- Mn2Fe3Ni7 intermetallic in Fmmm, ε_biax = -1% in the (001) plane: PBEsol DOS near EF (about ±0.4 eV) 1.133 states/eV per atom, spin polarization near the Fermi level -3.28 %, largest atomic spin magnetic moment 2.702 Bohr magnetons, ΔE vs. the undeformed cell 2.790 meV atom⁻¹, mean in-plane stress σ∥ (positive = tensile) -4.118 GPa
- Ba3SrH6N2Se12 in P-6, at 2 GPa: PET-OMAD-S+D3(BJ) (machine-learned potential) volume 20.2 Å^3/atom
- perovskite-type Rh3LaB: r2SCAN min. optical phonon freq. at Γ (imag. as negative) 92.33 cm-1
- Pd2Ni6Ge7Si in Pm, +0.5% biaxial strain in the (001) plane: SevenNet-0 (machine-learned potential) volume 14.2 Å^3/atom